First-principles data

r2SCAN+rVV10 predicts that BaRh₂Bi₂ in P2₁/m, monoclinic has a real permittivity ε′ at 633 nm of -4.2 and an imaginary permittivity ε″ at 633 nm of 13.
r²SCAN gives LaPd₂Au₂Zn in Cmmm, orthorhombic a real permittivity ε′ at 633 nm of -2.8 and an imaginary permittivity ε″ at 633 nm of 14.
r²SCAN gives ZnGa₂Al₉ in P4/mmm, tetragonal a real permittivity ε′ at 633 nm of -60 and an imaginary permittivity ε″ at 633 nm of 36.
r²SCAN gives LaIr₂Ga₂ in P4/nmm, tetragonal a real permittivity ε′ at 633 nm of 0.57 and an imaginary permittivity ε″ at 633 nm of 23.
r²SCAN gives Cu₂AgZn in Pmmn, orthorhombic a real permittivity ε′ at 633 nm of -20 and an imaginary permittivity ε″ at 633 nm of 6.4.
r2SCAN+rVV10 predicts that Sr₂ZnAl in R3m, rhombohedral has a real permittivity ε′ at 633 nm of -8.7 and an imaginary permittivity ε″ at 633 nm of 8.6.
r²SCAN gives AgZn3 in Imm2 a real permittivity ε′ at 633 nm of -5.6 and an imaginary permittivity ε″ at 633 nm of 28.
r²SCAN gives La₂Ir₄CuGe₃ in P-4m2, tetragonal a real permittivity ε′ at 633 nm of 0.29 and an imaginary permittivity ε″ at 633 nm of 21.